Computed values

## orthorhombic cesium lead bromide, holes
HSE06+SOC results
absolute Seebeck coefficient S(T = 900 K) at doping level N = 1e+18 cm⁻³: 769 uV/K
absolute Seebeck coefficient S(T = 900 K) at doping level N = 1e+19 cm⁻³: 570 uV/K
absolute Seebeck coefficient S(T = 900 K) at doping level N = 1e+20 cm⁻³: 372 uV/K
absolute Seebeck coefficient S(T = 900 K) at doping level N = 1e+21 cm⁻³: 176 uV/K

## CaSr2Ba3Te6 in #12, electrons
HSE06+SOC results
absolute Seebeck coefficient S(T = 900 K) at doping level N = 1e+18 cm⁻³: -623 uV/K
absolute Seebeck coefficient S(T = 900 K) at doping level N = 1e+19 cm⁻³: -426 uV/K
absolute Seebeck coefficient S(T = 900 K) at doping level N = 1e+20 cm⁻³: -233 uV/K
absolute Seebeck coefficient S(T = 900 K) at doping level N = 1e+21 cm⁻³: -78 uV/K

## 2H-silver cobalt oxide, holes
r²SCAN+U+SOC results
absolute Seebeck coefficient S(T = 900 K) at doping level N = 1e+18 cm⁻³: 895 uV/K
absolute Seebeck coefficient S(T = 900 K) at doping level N = 1e+19 cm⁻³: 701 uV/K
absolute Seebeck coefficient S(T = 900 K) at doping level N = 1e+20 cm⁻³: 503 uV/K
absolute Seebeck coefficient S(T = 900 K) at doping level N = 1e+21 cm⁻³: 303 uV/K

## gamma-Ta2Ba4O9 in #176, holes
HSE06+SOC results
remark: The holes are so heavy that they may hop rather than move in bands, which the calculation assumes
absolute Seebeck coefficient S(T = 900 K) at doping level N = 1e+18 cm⁻³: 827 uV/K
absolute Seebeck coefficient S(T = 900 K) at doping level N = 1e+19 cm⁻³: 629 uV/K
absolute Seebeck coefficient S(T = 900 K) at doping level N = 1e+20 cm⁻³: 430 uV/K
absolute Seebeck coefficient S(T = 900 K) at doping level N = 1e+21 cm⁻³: 232 uV/K

## AgDyTe2 in #113, electrons
r²SCAN+SOC results
remark: The undoped crystal's own electrons and holes change the coefficient by 10 μV/K or more up to 10¹⁸ per cm³ at 900 K, and the second set's often at heavier doping and lower temperature too. Those values hang on the gap, and on giving electrons and holes the same relaxation time. r2SCAN usually makes a gap too narrow. In the DFT code and without spin-orbit coupling, HSE06 gives these bands a gap of 1.42 eV
absolute Seebeck coefficient S(T = 900 K) at doping level N = 1e+18 cm⁻³: -629 uV/K
absolute Seebeck coefficient S(T = 900 K) at doping level N = 1e+19 cm⁻³: -473 uV/K
absolute Seebeck coefficient S(T = 900 K) at doping level N = 1e+20 cm⁻³: -284 uV/K
absolute Seebeck coefficient S(T = 900 K) at doping level N = 1e+21 cm⁻³: -130 uV/K

## Al3CuAs2Se2 in #115, holes
r²SCAN+SOC results
remark: The undoped crystal's own electrons and holes change the coefficient by 10 μV/K or more up to 10¹⁸ per cm³ at 900 K, and the second set's often at heavier doping and lower temperature too. Those values hang on the gap, and on giving electrons and holes the same relaxation time. r2SCAN usually makes a gap too narrow. HSE06 gives these bands a gap of 1.97 eV
absolute Seebeck coefficient S(T = 900 K) at doping level N = 1e+18 cm⁻³: 749 uV/K
absolute Seebeck coefficient S(T = 900 K) at doping level N = 1e+19 cm⁻³: 563 uV/K
absolute Seebeck coefficient S(T = 900 K) at doping level N = 1e+20 cm⁻³: 366 uV/K
absolute Seebeck coefficient S(T = 900 K) at doping level N = 1e+21 cm⁻³: 175 uV/K

## ZrMo2O8 in C2/m, electrons
r²SCAN+SOC results
absolute Seebeck coefficient S(T = 900 K) at doping level N = 1e+18 cm⁻³: -719 uV/K
absolute Seebeck coefficient S(T = 900 K) at doping level N = 1e+19 cm⁻³: -522 uV/K
absolute Seebeck coefficient S(T = 900 K) at doping level N = 1e+20 cm⁻³: -327 uV/K
absolute Seebeck coefficient S(T = 900 K) at doping level N = 1e+21 cm⁻³: -157 uV/K

## Ag3Cu3P2S8 in P1, holes
HSE06+SOC results
absolute Seebeck coefficient S(T = 900 K) at doping level N = 1e+18 cm⁻³: 683 uV/K
absolute Seebeck coefficient S(T = 900 K) at doping level N = 1e+19 cm⁻³: 485 uV/K
absolute Seebeck coefficient S(T = 900 K) at doping level N = 1e+20 cm⁻³: 297 uV/K
absolute Seebeck coefficient S(T = 900 K) at doping level N = 1e+21 cm⁻³: 151 uV/K

## AlZnAsSe in #160, holes
HSE06+SOC results
absolute Seebeck coefficient S(T = 900 K) at doping level N = 1e+18 cm⁻³: 652 uV/K
absolute Seebeck coefficient S(T = 900 K) at doping level N = 1e+19 cm⁻³: 455 uV/K
absolute Seebeck coefficient S(T = 900 K) at doping level N = 1e+20 cm⁻³: 269 uV/K
absolute Seebeck coefficient S(T = 900 K) at doping level N = 1e+21 cm⁻³: 124 uV/K

## ZrGe2O6 in C2/c, holes
r²SCAN+SOC results
absolute Seebeck coefficient S(T = 900 K) at doping level N = 1e+18 cm⁻³: 825 uV/K
absolute Seebeck coefficient S(T = 900 K) at doping level N = 1e+19 cm⁻³: 627 uV/K
absolute Seebeck coefficient S(T = 900 K) at doping level N = 1e+20 cm⁻³: 429 uV/K
absolute Seebeck coefficient S(T = 900 K) at doping level N = 1e+21 cm⁻³: 234 uV/K

## Rb2PaF7 in C2/c, holes
r²SCAN+SOC results
remark: The holes are so heavy that they may hop rather than move in bands, which the calculation assumes
absolute Seebeck coefficient S(T = 900 K) at doping level N = 1e+18 cm⁻³: 827 uV/K
absolute Seebeck coefficient S(T = 900 K) at doping level N = 1e+19 cm⁻³: 628 uV/K
absolute Seebeck coefficient S(T = 900 K) at doping level N = 1e+20 cm⁻³: 430 uV/K
absolute Seebeck coefficient S(T = 900 K) at doping level N = 1e+21 cm⁻³: 232 uV/K

## BaTiAs2O8 in #12, electrons
r²SCAN+SOC results
absolute Seebeck coefficient S(T = 900 K) at doping level N = 1e+18 cm⁻³: -708 uV/K
absolute Seebeck coefficient S(T = 900 K) at doping level N = 1e+19 cm⁻³: -510 uV/K
absolute Seebeck coefficient S(T = 900 K) at doping level N = 1e+20 cm⁻³: -312 uV/K
absolute Seebeck coefficient S(T = 900 K) at doping level N = 1e+21 cm⁻³: -125 uV/K

## DyCuSn in P63mc, electrons
HSE06 results
absolute Seebeck coefficient S(T = 900 K) at doping level N = 1e+18 cm⁻³: -25 uV/K
absolute Seebeck coefficient S(T = 900 K) at doping level N = 1e+19 cm⁻³: -26 uV/K
absolute Seebeck coefficient S(T = 900 K) at doping level N = 1e+20 cm⁻³: -27 uV/K
absolute Seebeck coefficient S(T = 900 K) at doping level N = 1e+21 cm⁻³: -30 uV/K

## ZnGe2F6 in #15, electrons
r²SCAN+SOC results
absolute Seebeck coefficient S(T = 900 K) at doping level N = 1e+18 cm⁻³: -810 uV/K
absolute Seebeck coefficient S(T = 900 K) at doping level N = 1e+19 cm⁻³: -611 uV/K
absolute Seebeck coefficient S(T = 900 K) at doping level N = 1e+20 cm⁻³: -412 uV/K
absolute Seebeck coefficient S(T = 900 K) at doping level N = 1e+21 cm⁻³: -211 uV/K

## HgAg2GeTe3S in #8, holes
HSE06+SOC results
absolute Seebeck coefficient S(T = 900 K) at doping level N = 1e+18 cm⁻³: 169 uV/K
absolute Seebeck coefficient S(T = 900 K) at doping level N = 1e+19 cm⁻³: 414 uV/K
absolute Seebeck coefficient S(T = 900 K) at doping level N = 1e+20 cm⁻³: 250 uV/K
absolute Seebeck coefficient S(T = 900 K) at doping level N = 1e+21 cm⁻³: 117 uV/K

## PtZnBa3O6 in #167, holes
HSE06+SOC results
absolute Seebeck coefficient S(T = 900 K) at doping level N = 1e+18 cm⁻³: 774 uV/K
absolute Seebeck coefficient S(T = 900 K) at doping level N = 1e+19 cm⁻³: 575 uV/K
absolute Seebeck coefficient S(T = 900 K) at doping level N = 1e+20 cm⁻³: 376 uV/K
absolute Seebeck coefficient S(T = 900 K) at doping level N = 1e+21 cm⁻³: 173 uV/K

## GaSe2 in #1, holes
HSE06+SOC results
absolute Seebeck coefficient S(T = 900 K) at doping level N = 1e+18 cm⁻³: 717 uV/K
absolute Seebeck coefficient S(T = 900 K) at doping level N = 1e+19 cm⁻³: 520 uV/K
absolute Seebeck coefficient S(T = 900 K) at doping level N = 1e+20 cm⁻³: 323 uV/K
absolute Seebeck coefficient S(T = 900 K) at doping level N = 1e+21 cm⁻³: 138 uV/K

## Mg3SeS2 in Immm, electrons
r²SCAN+SOC results
absolute Seebeck coefficient S(T = 900 K) at doping level N = 1e+18 cm⁻³: -597 uV/K
absolute Seebeck coefficient S(T = 900 K) at doping level N = 1e+19 cm⁻³: -399 uV/K
absolute Seebeck coefficient S(T = 900 K) at doping level N = 1e+20 cm⁻³: -210 uV/K
absolute Seebeck coefficient S(T = 900 K) at doping level N = 1e+21 cm⁻³: -68 uV/K

## TiMgCu2Se4 in #121, electrons
HSE06+SOC results
absolute Seebeck coefficient S(T = 900 K) at doping level N = 1e+18 cm⁻³: -734 uV/K
absolute Seebeck coefficient S(T = 900 K) at doping level N = 1e+19 cm⁻³: -536 uV/K
absolute Seebeck coefficient S(T = 900 K) at doping level N = 1e+20 cm⁻³: -342 uV/K
absolute Seebeck coefficient S(T = 900 K) at doping level N = 1e+21 cm⁻³: -168 uV/K

## SnMgCa in #62, holes
r²SCAN+SOC results
remark: The undoped crystal's own electrons and holes change the coefficient by 10 μV/K or more up to 10²⁰ per cm³ at 300 K, up to 10²⁰ at 600 K and up to 10²⁰ at 900 K, and the second set's often at heavier doping and lower temperature too. Those values, of which some even have their sign reversed, hang on the overlap, and on giving electrons and holes the same relaxation time. r2SCAN can close a real gap. HSE06 gives these bands no gap
absolute Seebeck coefficient S(T = 900 K) at doping level N = 1e+18 cm⁻³: -39 uV/K
absolute Seebeck coefficient S(T = 900 K) at doping level N = 1e+19 cm⁻³: -34 uV/K
absolute Seebeck coefficient S(T = 900 K) at doping level N = 1e+20 cm⁻³: 11 uV/K
absolute Seebeck coefficient S(T = 900 K) at doping level N = 1e+21 cm⁻³: 72 uV/K

## orthorhombic silver tantalate, electrons
HSE06+SOC results
absolute Seebeck coefficient S(T = 900 K) at doping level N = 1e+18 cm⁻³: -717 uV/K
absolute Seebeck coefficient S(T = 900 K) at doping level N = 1e+19 cm⁻³: -519 uV/K
absolute Seebeck coefficient S(T = 900 K) at doping level N = 1e+20 cm⁻³: -324 uV/K
absolute Seebeck coefficient S(T = 900 K) at doping level N = 1e+21 cm⁻³: -143 uV/K

## Bi2Se2S in R3m, holes
HSE06+SOC results
absolute Seebeck coefficient S(T = 900 K) at doping level N = 1e+18 cm⁻³: -79 uV/K
absolute Seebeck coefficient S(T = 900 K) at doping level N = 1e+19 cm⁻³: 227 uV/K
absolute Seebeck coefficient S(T = 900 K) at doping level N = 1e+20 cm⁻³: 318 uV/K
absolute Seebeck coefficient S(T = 900 K) at doping level N = 1e+21 cm⁻³: 158 uV/K

## cubic HfO2 in Fm-3m, holes
r²SCAN+SOC results
absolute Seebeck coefficient S(T = 900 K) at doping level N = 1e+18 cm⁻³: 774 uV/K
absolute Seebeck coefficient S(T = 900 K) at doping level N = 1e+19 cm⁻³: 576 uV/K
absolute Seebeck coefficient S(T = 900 K) at doping level N = 1e+20 cm⁻³: 378 uV/K
absolute Seebeck coefficient S(T = 900 K) at doping level N = 1e+21 cm⁻³: 190 uV/K

## Ba3Cd2Sb4 in C2/m, holes
r²SCAN+SOC results
remark: The undoped crystal's own electrons and holes change the coefficient by 10 μV/K or more up to 10²⁰ per cm³ at 300 K, up to 10²⁰ at 600 K and up to 10²¹ at 900 K, and the second set's often at heavier doping and lower temperature too. Those values, of which some even have their sign reversed, hang on the overlap, and on giving electrons and holes the same relaxation time. r2SCAN can close a real gap. HSE06 gives these bands no gap
absolute Seebeck coefficient S(T = 900 K) at doping level N = 1e+18 cm⁻³: -14 uV/K
absolute Seebeck coefficient S(T = 900 K) at doping level N = 1e+19 cm⁻³: -13 uV/K
absolute Seebeck coefficient S(T = 900 K) at doping level N = 1e+20 cm⁻³: -1 uV/K
absolute Seebeck coefficient S(T = 900 K) at doping level N = 1e+21 cm⁻³: 34 uV/K

## BaCa2In6O12 in P-6, electrons
HSE06+SOC results
absolute Seebeck coefficient S(T = 900 K) at doping level N = 1e+18 cm⁻³: -472 uV/K
absolute Seebeck coefficient S(T = 900 K) at doping level N = 1e+19 cm⁻³: -278 uV/K
absolute Seebeck coefficient S(T = 900 K) at doping level N = 1e+20 cm⁻³: -110 uV/K

## vacancy-ordered layered perovskite cesium bismuth bromide, electrons
HSE06+SOC results
absolute Seebeck coefficient S(T = 900 K) at doping level N = 1e+18 cm⁻³: -610 uV/K
absolute Seebeck coefficient S(T = 900 K) at doping level N = 1e+19 cm⁻³: -412 uV/K
absolute Seebeck coefficient S(T = 900 K) at doping level N = 1e+20 cm⁻³: -221 uV/K
absolute Seebeck coefficient S(T = 900 K) at doping level N = 1e+21 cm⁻³: -50 uV/K

## Na3Al(HPO4)(PO4)(OH) in C2/m, holes
HSE06+SOC results
remark: The holes are so heavy that they may hop rather than move in bands, which the calculation assumes
absolute Seebeck coefficient S(T = 900 K) at doping level N = 1e+18 cm⁻³: 810 uV/K
absolute Seebeck coefficient S(T = 900 K) at doping level N = 1e+19 cm⁻³: 611 uV/K
absolute Seebeck coefficient S(T = 900 K) at doping level N = 1e+20 cm⁻³: 413 uV/K
absolute Seebeck coefficient S(T = 900 K) at doping level N = 1e+21 cm⁻³: 218 uV/K

## Ru2HfSi in Fm-3m, electrons
r²SCAN+SOC results
remark: The undoped crystal's own electrons and holes change the coefficient by 10 μV/K or more up to 10¹⁸ per cm³ at 300 K, up to 10¹⁹ at 600 K and up to 10²⁰ at 900 K, and the second set's often at heavier doping and lower temperature too. Those values, of which some even have their sign reversed, hang on the gap, and on giving electrons and holes the same relaxation time. HSE06 gives these bands a gap of 0.80 eV
absolute Seebeck coefficient S(T = 900 K) at doping level N = 1e+18 cm⁻³: 102 uV/K
absolute Seebeck coefficient S(T = 900 K) at doping level N = 1e+19 cm⁻³: 62 uV/K
absolute Seebeck coefficient S(T = 900 K) at doping level N = 1e+20 cm⁻³: -254 uV/K
absolute Seebeck coefficient S(T = 900 K) at doping level N = 1e+21 cm⁻³: -194 uV/K

## rosenhahnite (Ca3Si3O10H2), electrons
r²SCAN+SOC results
absolute Seebeck coefficient S(T = 900 K) at doping level N = 1e+18 cm⁻³: -544 uV/K
absolute Seebeck coefficient S(T = 900 K) at doping level N = 1e+19 cm⁻³: -347 uV/K
absolute Seebeck coefficient S(T = 900 K) at doping level N = 1e+20 cm⁻³: -164 uV/K

## Pd2BaSe4 in #11, holes
r²SCAN+SOC results
remark: The undoped crystal's own electrons and holes change the coefficient by 10 μV/K or more up to 10¹⁸ per cm³ at 600 K and up to 10¹⁹ at 900 K, and the second set's often at heavier doping and lower temperature too. Those values, of which some even have their sign reversed, hang on the gap, and on giving electrons and holes the same relaxation time. r2SCAN usually makes a gap too narrow. HSE06 gives these bands a gap of 1.09 eV
absolute Seebeck coefficient S(T = 900 K) at doping level N = 1e+18 cm⁻³: -199 uV/K
absolute Seebeck coefficient S(T = 900 K) at doping level N = 1e+19 cm⁻³: 246 uV/K
absolute Seebeck coefficient S(T = 900 K) at doping level N = 1e+20 cm⁻³: 354 uV/K
absolute Seebeck coefficient S(T = 900 K) at doping level N = 1e+21 cm⁻³: 174 uV/K

## Al2Zn3SeS5 in #146, holes
r²SCAN+SOC results
absolute Seebeck coefficient S(T = 900 K) at doping level N = 1e+18 cm⁻³: 726 uV/K
absolute Seebeck coefficient S(T = 900 K) at doping level N = 1e+19 cm⁻³: 528 uV/K
absolute Seebeck coefficient S(T = 900 K) at doping level N = 1e+20 cm⁻³: 330 uV/K
absolute Seebeck coefficient S(T = 900 K) at doping level N = 1e+21 cm⁻³: 139 uV/K

## tetragonal Ruddlesden-Popper Sr3Hf2O7 in I4/mmm, holes
HSE06+SOC results
absolute Seebeck coefficient S(T = 900 K) at doping level N = 1e+18 cm⁻³: 811 uV/K
absolute Seebeck coefficient S(T = 900 K) at doping level N = 1e+19 cm⁻³: 613 uV/K
absolute Seebeck coefficient S(T = 900 K) at doping level N = 1e+20 cm⁻³: 416 uV/K
absolute Seebeck coefficient S(T = 900 K) at doping level N = 1e+21 cm⁻³: 229 uV/K